Calculated properties

methylated amorphous SiO2 (a model of SiOCH), with 2.8 Si-CH3 and 1.4 OH per nm², reaction O-H* + Ru(dmpd)2 → O-Ru(dmpd)* + Hdmpd (Ru(dmpd)2 = bis(2,4-dimethylpentadienyl)ruthenium) at a full inhibitor layer of (dimethylamino)trimethylsilane (bound by SiMe3(NMe2) + H* → SiC3H9* + C2H7N; 0.7 per nm²), 1.45 nm² cell / optB88-vdW//r2SCAN+rVV10 (remark: not checked against measurements; one patch of a glass that a learned potential made; the slab may have a lower form) / ΔE‡ relative to the separated reactants 0.58 eV / activation energy from the adsorbed state 1.48 eV / ΔE‡ shift of the TS level by the inhibitor (inhibited − uninhibited, best site on each) 0.41 eV / reaction energy before product desorption, relative to the separated reactants -0.17 eV / reaction energy from the separated reactants to the separated products 0.99 eV
OH-terminated amorphous TiO2 (4.1 OH nm⁻²), reaction O-H* + Ru(EtCp)2 → O-Ru(EtCp)* + EtCpH (Ru(EtCp)2 = bis(ethylcyclopentadienyl)ruthenium) at a full inhibitor layer of acetic acid (bound by AcOH + OH* → C2H3O2* + H2O; 4.1 per nm²), less one molecule per cell,, A = 1.46 nm² per cell / HSE06-D3(BJ)//r2SCAN+rVV10 (remark: not checked against measurements; an unconfirmed saddle; one patch of a glass that a learned potential made) / ΔE‡ relative to the separated reactants 1.09 eV / activation energy from the adsorbed state 2.37 eV / ΔE‡ shift of the TS level by the inhibitor (inhibited − uninhibited, best site on each) 0.76 eV